* triclinic BaAl₂GeS₆ (P1): DFT (r2SCAN) average Bader volume of Ba 28.7 Å³, average Bader volume of Al 5.1 Å³, average Bader volume of Ge 12.6 Å³, average Bader volume of S 30.6 Å³
* orthorhombic Gd₃AcV₄O₁₆ (C222): DFT (r2SCAN) average Bader volume of Gd 14.2 Å³, average Bader volume of Ac 20.1 Å³, average Bader volume of V 7.5 Å³, average Bader volume of O 15.8 Å³
* rhombohedral Zr₂Ni₃Si (R-3m): DFT (r2SCAN) average Bader volume of Zr 13.6 Å³, average Bader volume of Ni 13.8 Å³, average Bader volume of Si 14.8 Å³
* tetragonal Ca₄Pt₂N (I4/mmm): DFT (r2SCAN) average Bader volume of Ca 14.0 Å³, average Bader volume of Pt 42.8 Å³, average Bader volume of N 17.5 Å³
* orthorhombic Ag₅Al (Pmmn): DFT (r2SCAN) average Bader volume of Ag 17.8 Å³, average Bader volume of Al 12.0 Å³
* tetragonal YMg₂Ag₂ (I4/mmm): DFT (r2SCAN) average Bader volume of Y 18.5 Å³, average Bader volume of Mg 8.1 Å³, average Bader volume of Ag 38.0 Å³
* monoclinic La₆As₃TeS₂ (C2/m): r2SCAN+rVV10 average Bader volume of La 23.2 Å³, average Bader volume of As 34.8 Å³, average Bader volume of Te 39.5 Å³, average Bader volume of S 31.0 Å³
* Rb2KInCl6 (P21/c): r2SCAN+rVV10 average Bader volume of Rb 28.7 Å³, average Bader volume of K 20.1 Å³, average Bader volume of In 13.4 Å³, average Bader volume of Cl 34.9 Å³
* cubic K₂LiIrF₆ (Fm-3m): DFT (r2SCAN) average Bader volume of K 17.4 Å³, average Bader volume of Li 2.9 Å³, average Bader volume of Ir 13.3 Å³, average Bader volume of F 13.3 Å³
* orthorhombic PtSnS (Pca2₁): DFT (r2SCAN) average Bader volume of Pt 20.9 Å³, average Bader volume of Sn 18.2 Å³, average Bader volume of S 19.4 Å³
* tetragonal Mg₁₂PdIn₃ (P4/mmm): DFT (r2SCAN) average Bader volume of Mg 10.0 Å³, average Bader volume of Pd 56.7 Å³, average Bader volume of In 53.8 Å³
* cubic VFe₄Au (F-43m): DFT (r2SCAN) average Bader volume of V 11.3 Å³, average Bader volume of Fe 11.9 Å³, average Bader volume of Au 20.1 Å³
* cubic ReBe₂₂ (Fd-3m): DFT (r2SCAN) average Bader volume of Re 56.7 Å³, average Bader volume of Be 3.6 Å³
* monoclinic Ba₆Sb₂AsI₃ (C2/m): r2SCAN+rVV10 average Bader volume of Ba 31.2 Å³, average Bader volume of Sb 59.0 Å³, average Bader volume of As 49.5 Å³, average Bader volume of I 57.4 Å³
* KH3Se2O8 (P21/c): DFT (r2SCAN) average Bader volume of K 19.9 Å³, average Bader volume of H 1.4 Å³, average Bader volume of Se 8.5 Å³, average Bader volume of O 18.0 Å³
* tetragonal Pd₉Zn₂Bi (P4/mmm): DFT (r2SCAN) average Bader volume of Pd 16.0 Å³, average Bader volume of Zn 11.3 Å³, average Bader volume of Bi 18.2 Å³